Formula  Case  Functional  Remark  Maxwell-averaged electron ionisation rate coefficient ⟨σv⟩ at T<sub>e</sub> = 2 eV [m³/s]  Maxwell-averaged electron ionisation rate coefficient ⟨σv⟩ at T<sub>e</sub> = 3 eV [m³/s]  Maxwell-averaged electron ionisation rate coefficient ⟨σv⟩ at T<sub>e</sub> = 5 eV [m³/s]  Maxwell-averaged electron ionisation rate coefficient ⟨σv⟩ at T<sub>e</sub> = 10 eV [m³/s]
gaseous CuCl(NCMe)  name: (acetonitrile)chlorocopper  binary-encounter-Bethe (BEB) theory on Hartree-Fock orbitals with an ωB97M-V threshold  not checked against measurements; its ionization threshold is unsure; Hartree-Fock's electronic state may differ from DFT's  5.3e-16  3.3e-15  1.8e-14  8.2e-14
gaseous TeS2  name: tellurium disulfide  binary-encounter-Bethe (BEB) theory on Hartree-Fock orbitals with an ωB97M-V threshold  not checked against measurements  5.9e-16  4.2e-15  2.3e-14  1e-13